Calculated properties

Q: What does HSE06 give for Y3ONS2 [No. 160]?
A: The energy of formation is -2.52 eV/atom.

Task: estimate the r2SCAN result for Mo2ZnCdN4 [No. 164].
Answer: energy of formation -0.29 eV/atom

Task: estimate the r2SCAN result for Cd2La [No. 191].
Answer: energy of formation -0.42 eV/atom

Task: estimate the r2SCAN result for Sc3BN [No. 166].
Answer: energy of formation -1.11 eV/atom